First-principles data

compound  symmetry  theory  result
C10H13NO  P21  r2SCAN+rVV10  calculated bandgap energy 4.15 eV
silver copper selenide (AgCuSe3)  C2/c  hybrid DFT (HSE06)  calculated bandgap energy 0.00 eV
Cu2ZnSnSe3S  P1  DFT (r2SCAN)  elastic tensor component C45 -0.3 GPa; elastic tensor component C46 -0.7 GPa; elastic tensor component C56 0.0 GPa
La2Pd5Zn4 intermetallic  Fmmm  DFT (r2SCAN)  zinc 3d occupation number per atom 10; barycentre of the filled part of the Zn 3d band referenced to the Fermi energy -7.44 eV
iron nickel arsenide (Fe3NiAs2)  Pmc2_1  DFT (r2SCAN)  largest spin magnetic moment in an atom-centered sphere 2.92 Bohr magnetons; energy change from the most favourable altermagnetic order to the most favourable competing order -50 meV per magnetic atom
Ag3SiF7  Cm  r2SCAN with spin–orbit coupling  VB spin splitting 58 meV; k-linear spin-splitting coefficient of the valence band 0.20 eV Å; energy separation of the spin-split conduction bands 0.00 meV
Ga3Al7  C2/m  DFT (r2SCAN)  unscreened Drude ħω_p 11.44 eV; lowest unscreened intraband plasma energy over electric-field directions 11.21 eV; first (lowest) plasmon energy 15.11 eV; −ε1/ε2 at 633 nm 2.2; solar absorptance αs (opaque) 8 %; luminous transmittance T_lum for a 10 nm thin film 7 %
dysprosium molybdenum carbide (DyMoC2)  Pnma  DFT (r2SCAN)  wavelength of the reflectance dip 490 nm; reflectivity at the bottom of the spectral dip 45 %